DFT results

Si2N2O in #36 ([100] axis strained by +2.4%, remaining dimensions unchanged) was studied in DFT (PBEsol), where its direction-averaged hole mass mh (harmonic mean) equals 1.681 m0.

Within DFT (PBE), Al3P2As in #8 is found to have a direction-averaged hole mass mh (harmonic mean) of 0.305 m0 and an E − E(Imm2 ordering) of 1.862 meV/atom.

Within DFT (r2SCAN), HfSnO4 in #88 (at 8 GPa) (remark: doubtful) is found to have a direction-averaged hole mass mh (harmonic mean) of 1.980 m0.

Within DFT (PBE), CdZnTe2 in #156 (-2% strain applied along the [11-20] axis) is found to have a direction-averaged hole mass mh (harmonic mean) of 0.174 m0, an energy difference ΔE with respect to the unstrained lattice of 2.006 meV/atom and a longitudinal stress in uniaxial tension (+) or compression (−) of -0.919 GPa.